{"formula": "orthorhombic LiBC₄O₈", "sg": "Pnma, no. 62", "xc": "DFT (r2SCAN)", "C–O nearest-neighbor distance [Å]": 1.20, "B–O nearest-neighbor distance [Å]": 1.46, "Li–O nearest-neighbor distance [Å]": 1.95}
{"formula": "Sr6AgZn", "sg": "I4/mmm", "xc": "DFT (r2SCAN)", "Sr–Ag nearest-neighbor distance [Å]": 3.40, "Sr–Zn nearest-neighbor distance [Å]": 3.40, "closest Sr–Sr contact distance [Å]": 3.73}